Relaxed structures from a DFT study of interstitial O at the (011) twin boundary in MnP-type NiSi

They can include metastable forms and reference structures, such as a clean host or a free molecule. Learned potentials proposed many of the starting structures, and made any amorphous part.

A bicrystal and its third vector (Ni80OSi80), relaxed in r2SCAN:
161
Lattice="5.111 6.4961 -0.0021 -5.111 6.4961 -0.0094 0.0203 -0.0254 28.8354" pbc="T T T"
Ni -1.278 2.726 0.007
Ni -1.277 5.324 0.001
Ni 3.833 5.328 -0.004
Ni -3.836 5.975 0.007
Ni 1.278 5.975 0.007
Ni 1.276 8.574 -0.004
Ni -1.279 9.221 -0.01
Si -0.404 7.25 0.939
Si 0.396 10.497 0.95
Si -0.402 0.755 0.955
Si 0.405 4.001 0.95
Si -2.268 8.776 1.949
Si -2.845 5.522 1.961
Si 2.273 5.527 1.961
Si 2.84 8.772 1.959
Ni -1.217 4.194 2.678
Ni -3.89 7.441 2.673
Ni 1.217 7.44 2.684
Ni -1.218 10.694 2.684
Ni 1.321 3.652 3.072
Ni -1.317 6.893 3.056
Ni 3.798 6.899 3.075
Ni 1.313 10.144 3.065
Si -0.334 2.331 3.834
Si 0.341 5.573 3.844
Si -0.349 8.821 3.825
Si 0.348 12.071 3.851
Si -2.195 3.972 4.78
Si 2.928 3.975 4.799
Si -2.924 7.221 4.779
Si 2.181 7.212 4.79
Ni 1.249 2.673 5.599
Ni -1.249 5.917 5.589
Ni 3.872 5.923 5.593
Ni 1.23 9.169 5.574
Ni -1.314 2.079 5.893
Ni -3.793 5.337 5.941
Ni 1.316 5.331 5.928
Ni -1.319 8.579 5.911
Si 0.364 0.787 6.704
Si -0.385 4.024 6.681
Si 0.347 7.276 6.687
Si -0.363 10.527 6.698
Si 2.185 8.895 7.629
Si -2.188 5.656 7.687
Si 2.949 5.655 7.693
Si -2.887 8.89 7.666
Ni 1.219 4.339 8.367
Ni 3.864 7.629 8.388
Ni 1.254 10.817 8.44
Ni -1.225 7.591 8.462
Ni -1.331 3.75 8.77
Ni -3.808 6.999 8.788
Ni 1.309 6.982 8.754
Ni -1.276 10.308 8.805
Si 0.339 2.45 9.583
Si -0.362 5.666 9.611
Si 0.387 8.956 9.611
Si -0.332 12.228 9.668
Si 2.175 3.999 10.366
Si -2.894 4.109 10.543
Si -2.174 7.289 10.542
Si 2.638 7.557 10.458
O 3.85 6.458 11.009
Ni -1.17 9.167 11.224
Ni -1.255 2.821 11.325
Ni 1.133 5.988 11.349
Ni -3.75 5.974 11.395
Ni 1.294 2.137 11.661
Ni -1.319 5.452 11.741
Ni 1.34 8.823 11.843
Si -0.298 0.709 12.362
Si -0.286 7.39 12.449
Si 0.277 4.087 12.5
Ni 2.619 4.201 12.454
Si 0.059 10.772 12.456
Si -2.929 5.723 13.508
Si 3.013 8.943 13.454
Si 2.173 5.909 13.615
Si -2.149 8.851 13.55
Ni 1.297 10.223 14.348
Ni -1.243 4.378 14.426
Ni 3.909 7.058 14.412
Ni 1.282 3.731 14.518
Ni -1.234 6.989 14.458
Ni -3.763 7.616 14.604
Ni 1.307 7.694 14.578
Ni -1.256 10.906 14.587
Si -0.371 2.467 15.424
Si 0.419 5.707 15.433
Si -0.366 8.976 15.433
Si 0.426 12.177 15.392
Si -2.799 4.131 16.354
Si -2.207 7.413 16.444
Si 2.921 7.4 16.424
Si 2.291 4.175 16.457
Ni 1.258 2.249 17.16
Ni -1.194 5.475 17.17
Ni 3.941 5.462 17.179
Ni 1.27 8.724 17.156
Ni -1.279 2.793 17.543
Ni -3.756 6.022 17.506
Ni 1.357 6.045 17.548
Ni -1.271 9.284 17.552
Si -0.301 0.853 18.302
Si 0.385 4.111 18.316
Si -0.309 7.349 18.309
Si 0.412 10.591 18.306
Si -2.159 5.704 19.257
Si 2.962 5.7 19.264
Si 2.229 8.948 19.258
Si -2.887 8.955 19.252
Ni -3.833 7.003 20.043
Ni -1.199 10.252 20.046
Ni -1.203 3.757 20.055
Ni 1.282 7 20.06
Ni 1.353 4.339 20.404
Ni -1.28 7.59 20.386
Ni 3.836 7.588 20.387
Ni 1.359 10.835 20.396
Si 0.398 2.392 21.17
Si -0.328 5.643 21.174
Si 0.403 8.887 21.17
Si -0.323 12.136 21.16
Si -2.154 4.005 22.138
Si 2.96 4.007 22.136
Si -2.877 7.253 22.125
Si 2.236 7.253 22.136
Ni -1.199 2.058 22.911
Ni -3.833 5.307 22.912
Ni 1.278 5.307 22.909
Ni -1.199 8.555 22.898
Ni 1.354 2.643 23.249
Ni -1.276 5.89 23.256
Ni 3.837 5.89 23.253
Ni 1.355 9.138 23.253
Si 0.407 0.695 24.048
Si 0.405 7.19 24.047
Si -0.327 10.437 24.039
Si -0.326 3.942 24.051
Si -2.865 5.538 24.998
Si 2.249 5.538 24.994
Si -2.168 8.785 24.983
Si 2.943 8.787 24.995
Ni 1.281 3.61 25.768
Ni -1.201 6.854 25.759
Ni 3.911 6.857 25.768
Ni 1.28 10.105 25.769
Ni -3.735 7.407 26.142
Ni 1.378 7.407 26.149
Ni -1.297 10.653 26.142
Ni -1.297 4.159 26.154
Si -0.251 2.238 26.879
Si 0.332 5.487 26.878
Si -0.252 8.731 26.865
Si 0.33 11.982 26.878
Si -2.917 3.953 27.89
Si 2.196 3.955 27.886
Si -2.115 7.198 27.876
Si 2.996 7.202 27.886
Ni 1.297 2.052 28.826
